Calculated properties

Formula & Symmetry & Case & Method & Calculated energy gap [eV] \\
\hline
trigonal Sm$_{2}$CN$_{2}$O$_{2}$(11$\bar{2}$0) surface & P$\bar{3}$m1, No. 164 & 9.5 Å film & PBEsol & 0.00 \\